DFT results

BLiSe2 (R3m, #160) by PBE+D3(BJ) → lowest optical phonon at the zone centre (negative if imaginary) 60.66 cm⁻¹
FeNi3Pt3V (P-4m2, #115) by PET-OMat-S (machine-learned potential) → lowest optical phonon at the zone centre (negative if imaginary) 84.36 cm⁻¹
Hg2SSe (R-3m) by rVV10 → lowest optical phonon at the zone centre (negative if imaginary) -95.06 cm⁻¹
Hf2O6Th (C2/m, #12) by DFT-r2SCAN → lowest optical phonon at the zone centre (negative if imaginary) 96.62 cm⁻¹, mean electronic relative permittivity 4.008, long-wavelength refractive index (mean over directions) 2.002